DFT results

Formula & System & Functional & Remark & Difference of the Hf 4f binding energy from that of gaseous HfF4 (the solid's counted from the Fermi level, and the gas's from the vacuum level) [eV] \\
\hline
amorphous HfO2 between TiN(001) electrodes with 5.2 more O per nm² & Hf atom (bonded to 7 O at 2.07 to 2.36 Å; 2.9 Å from the defect's centre; 2.7 Å into the amorphous HfO2 from the electrode's outer plane) at O on N's site (in the electrode's outer plane) in a stack & LAK ΔSCF on r²SCAN geometries & atoms' shifts narrowly missed their lab check; one small model of the interface; the stack has a lower, rebuilt form; the oxide's binding energies are probably too high & -8.33 \\